Calculations on Sr5Si2P in I4/mcm with r²SCAN yield a logarithmic volume derivative of the magnetic moment of -0.12 and a bulk modulus −V(∂P/∂V) of 36.2 GPa.
Calculations on Cr2SbTe6 in P-31m with r2SCAN+rVV10 yield a logarithmic volume derivative of the magnetic moment of 0.71 and a bulk modulus −V(∂P/∂V) of 47.5 GPa.